First-principles data

Within HISS, oxygen vacancy with incorporated nitrogen near the interface of amorphous SiO₂ on amorphous InGaZnO₄, model 2 (1.3 Å into the a-InGaZnO₄ from interface 2) (remark: one site in one model; a metastable level in HSE06; the glass itself may hold the carrier; includes a wider rearrangement of the stack; the same calculation in HSE06 missed its lab check) is found to have an E(+2/+1) − E_V, with E_V of amorphous InGaZnO₄ of 2.80 eV and an E(+1/0) − E_V, with E_V of amorphous InGaZnO₄ of 2.77 eV.

Within hybrid DFT (HSE06), V_O with 2 N substituting for 2 adjacent O, near the amorphous Al₂O₃/amorphous InGaZnO₄ interface (5.1 Å into the a-Al₂O₃ from interface 1) (remark: one site in one model; the glass itself may hold the carrier; the defect moves or rebonds away from this site; includes a wider rearrangement of the stack; this method missed its lab check) is found to have an E(+2/0) − E_V, with E_V of amorphous InGaZnO₄ of 2.19 eV.